Formula & Space group & Case & Theory & Result \\
\hline
TiNbSe4 & P-6m2 & - & rev-vdW-DF2 & energy of formation -1.0 eV/atom \\
Ga$_5$P$_2$As$_3$ & R3m & - & DFT (PBEsol) & mean electron mass 0.07 m_e \\
Hf4CN2 & Cmme & -1.6% biaxial strain in the (001) plane & DFT (PBEsol) & longest distance from C to its first shell of neighbours 2.252 Å; strain normal to the (001) plane 1.312 % \\
InCuO & Cmme & pressure: 6 GPa & DFT (PBEsol) & lattice constant c 3.251 Å; density 7.452 g/cm³; mean distance to the nearest neighbour 1.993 Å; shortest distance from In to its first shell of neighbours 2.273 Å; longest distance from In to its first shell of neighbours 2.273 Å \\
SnPbGe$_2$ & P$\bar{4}$m2 & -1% isotropic strain within the (110) plane & DFT (PBEsol) & strain normal to the (110) plane 0.993 % \\
SnSe & - & sheet & DFT (PBEsol) & electron affinity 3.5 eV \\
ω-Nb & - & - & r2SCAN meta-GGA & lowest optical phonon at the zone centre (negative if imaginary) -165.2 cm⁻¹ \\
Na2GeO3 & Cmc21 & - & AM05 & hole mass (harmonic mean over directions) 3.472 m_e \\